First-principles data

Task: estimate the vdW-DF3-opt1 result for a substitutional selenium impurity at the tellurium site in tetragonal Ba1 Li2 Si1 Te4 (space group I-42m) (1/16 substitution).
Answer: calculated maximum bandgap in the neighbourhood of the Fermi energy 0.591 eV and calculated energy of the lowest unoccupied state relative to the highest occupied state 0.591 eV

Task: estimate the DFT-PBEsol result for monoclinic Fe1 Sb1 Se1(001) surface (space group P21/c) (11.3 Å thin film).
Answer: net magnetic moment μ 0.08 Bohr magnetons per atom

Q: What does DFT-r2SCAN give for a neutral vacant rhodium site in tetragonal Rh1 Ru1 Zr4 (space group P4/mmm) (24-atom host supercell)?
A: The average outward movement of the atoms coordinating the defect site is -0.021 Å and the largest host-atom relaxation distance is 0.064 Å.

Task: estimate the HISS result for tetragonal Hf1 Si1 Ta1(100) surface (space group P4/nmm) (5.7 Å thin film) (remark: doubtful: it includes the strain energy of another functional's geometry).
Answer: surface energy per unit area 2.78 J/m^2